{"compound": "W(110) (clean surface)", "system": "surface W atom (bonded to 10 W, and to F of the adsorbate; level with the adsorbate-free surface's top heavy atom; one of 4 alike) beside reacted NF3 (split into N (on W) and 3 × F (on W)), at a coverage of 0.88/nm²", "method": "r2SCAN on r2SCAN+rVV10 geometries", "remark": "other products may be lower", "ground-state partial charge on W from Bader analysis [e]": 0.20, "Q_Bader of W (final state, incl. core-hole charge) [e]": -0.36, "range (max − min) of W 4f7/2 shifts over like atoms in the initial-state approximation [eV]": 0.13}